Computed values

compound	symmetry	system	theory	remark	result
(10-10) surface of fluorinated wurtzite-type ZnO, 11.9 F atoms/nm²	-	ligand transfer F* + SiH4 → H* + SiH3F, which hands H to a top Zn atom (originally bonded to 4 F and 1 O), 1.34 nm² cell	r²SCAN+rVV10	this method missed its lab check on barriers; the surface is metastable, as it has a lower form	forward activation barrier starting from the adsorbed reactant 0.64 eV; transition-state energy vs. reactants at infinite separation 0.28 eV; backward barrier from the adsorbed product state 0.81 eV; largest cumulative energy rise from any state to a later one on the reaction and desorption pathway 0.75 eV
Ru-for-W substitution at the CSL interface of tetragonal WSi2(110) and TiN(111) (Ti-terminated)	-	one solute atom per 0.71 nm², matched at 4:9 surface cells, rotated by 0.2°, TiN strained by 1.2% and 0.4%	DFT (PBEsol)	not checked against measurements; an idealized interface, with no sites tried inside the TiN	energy of the solute at its most stable segregation site minus that on a substitutional site in bulk WSi2 -1.21 eV
the reaction cyclo[CH2CHCHCHCHCHCHCH]* → cyclo[CHCHCHCHCHCHCHCH]* + H* on Al/Cu-terminated η2-CuAl(001) (axes b < c < a)	-	-	optB88-vdW//rev-vdW-DF2	the same calculation in rev-vdW-DF2 missed its lab check	energy barrier for the surface reaction from the adsorbed initial state 0.97 eV
an extra Ni atom in amorphous Nb2O5	-	mean over cells' lowest sites	HSE06 on r²SCAN geometries	not checked against measurements; a learned potential made the glass; charge or spin leaves the guest in some cells; an electronic state is unsure	donor level (1+/0) above Ev 3.97 eV
zinc-blende GeSi	-	Pd substituting for Si, an ordered alloy, charge -1, spin 1/2, about C1 symmetry, nucleus: Ge with 4 Si at 2.40 to 2.41 Å, 6.13 Å from the atom with the most spin	DD-PBE0 on HSE06 geometries	not the lowest state that a search found; the ground state is unsure; sensitive to the k-mesh; rough, as it's sensitive to the k-mesh; the isotropic part lacks core polarization	isotropic ⁷³Ge hyperfine constant -12.4 MHz; uniaxial part (A∥ − A_iso)/2 of the Ge-73 hyperfine tensor -1.64 MHz
PtAl2 intermetallic	Fm-3m	In diffusion by exchange with a vacancy, on Al's site, paired with a vacancy of Al	optB86b-vdW on r²SCAN geometries	not checked against measurements	solute–vacancy binding energy (positive = attractive) 0.19 eV
α-Al2O3	R-3c	Ta substituting for Al, charge 0, spin 1, about C3 symmetry, nucleus: Ta with 6 O at 2.04 to 2.12 Å, part of the defect and with the most spin	PBEsol on HSE06 geometries	transition-metal guests' couplings missed their lab check; much of the isotropic part may be the PAW potential's error; the PAW potential made test molecules' isotropic parts too large; the orbital term is left out, and may be large; the isotropic part lacks core polarization	A_iso(¹⁸¹Ta) -327 MHz
monoclinic HfO2	P2_1/c	C substituting for O paired with Sc substituting for Hf, charge 0, spin 1/2, on the O site with 3 Hf at a mean 2.08 Å, about C1 symmetry, nucleus: Hf with 6 O at 2.01 to 2.29 Å and 1 C at 2.49 Å, 2.49 Å from the atom with the most spin	PBEsol on HSE06 geometries	-	∫(ρ↑ − ρ↓) dV over the atom's Voronoi cell 0.077 electrons